Computed values

Ga<sub>2</sub>CuSc [#166] was studied in PET-MAD-S 1.6 (machine-learned potential), where its elastic constant C44 equals 52.91 GPa, its Poisson's ratio (Hill average) equals 0.253, its longitudinal speed of sound in a polycrystal equals 5.074 km/s, its transverse speed of sound in a polycrystal equals 2.918 km/s and its elastic Debye temperature equals 376.3 K.
AuZnSr<sub>4</sub> [#123] was studied in PET-OMat-S (machine-learned potential), where its elastic constant C44 equals 1.38 GPa and its Poisson's ratio (Hill average) equals 0.381.
Within PET-OMat-S (machine-learned potential), Cu<sub>2</sub>PdFe [#99] is found to have an elastic constant C44 of 91.05 GPa, a Poisson's ratio (Hill average) of 0.325, a longitudinal speed of sound in a polycrystal of 4.848 km/s, a transverse speed of sound in a polycrystal of 2.468 km/s and an elastic Debye temperature of 351.8 K.
Within PET-OMat-S (machine-learned potential), SnNbHf [#107] is found to have an elastic constant C44 of 80.67 GPa, a Poisson's ratio (Hill average) of 0.288, a longitudinal speed of sound in a polycrystal of 4.497 km/s, a transverse speed of sound in a polycrystal of 2.453 km/s and an elastic Debye temperature of 297.2 K.